{"formula": "amorphous indium-gallium oxide (3:1 In:Ga)", "case": "In atom (bonded to 7 O; to 6 O without the defect; 3.76 Å from the defect) at an O vacancy (charge 0; the missing O was bonded to 2 In and 2 Ga; nearest metals Ga at 1.5 Å, Ga at 1.7 Å, In at 2.5 Å, In at 2.7 Å and In at 3.6 Å)", "xc": "r²SCAN", "remark": "not checked against measurements; a learned potential made the glass; with the core hole its sign may differ", "In 1s XPS binding energy shift (initial-state approximation) referenced to the mean of all In sites in the defect-free film [eV]": 0.35, "defect-induced initial-state shift in the In 1s binding energy of the same atom [eV]": 0.03}
{"formula": "polar orthorhombic (Pca21) HfO2 with Mg on 3.12% of the cation sites and compensating vacancies on 1.56% of the O sites", "case": "(001) film at +2% biaxial strain, one quasi-random Hf31MgO63 cell, uniform polarization reversal with oxygen crossing the cation planes, through Pbcm", "xc": "r2SCAN+rVV10", "mean anion displacement between the two polarization states, relative to the cations [Å]": 0.729, "effective anion charge averaged over the switching path [e]": -2.06}
{"formula": "amorphous phase of In-Ga-Zn-O with 1:1:4 cation stoichiometry", "case": "Zn atom (bonded to 4 O; 3.22 Å from the defect) at an O vacancy holding one H (charge -1; as H on metal; the missing O was bonded to 1 Ga and 2 Zn; nearest metals Ga at 1.6 Å, Zn at 1.7 Å, Zn at 2.3 Å, Zn at 3.1 Å and Zn at 3.2 Å)", "xc": "LAK on r2SCAN geometries", "remark": "such values missed their lab check; a learned potential made the glass; metals trap two of the electrons, and in HSE06 such forms are almost never as stable as charge +1; the sign means little, as η is near 1", "zinc-67 quadrupolar coupling C_Q [MHz]": 15.6}
{"formula": "MoOF4 on CO/Mo(110) at a precoverage of 10.7 CO/nm²", "case": "surface cell area 1.12 nm²", "xc": "optB88-vdW//rev-vdW-DF2", "remark": "a rough estimate, and no saddle; the path's top lies elsewhere", "molecular penetration barrier of the covering layer, gas-phase reference [eV]": 0.35}